Calculated properties

crystal, symmetry, case, theory, remark, reciprocal of the direction-averaged inverse hole effective mass [m0]
CsBa2PI2, P-6m2, on the lattice of CsBa2PBr2, PBEsol+D3(BJ), doubtful, 1.390